Computed values

tetragonal MgZrSb(100) (space group P4/nmm), t_film = 10.8 Å / DFT-r2SCAN / density of electronic states g(E) within roughly 0.2 eV on either side of the Fermi level 0.443 states/eV per atom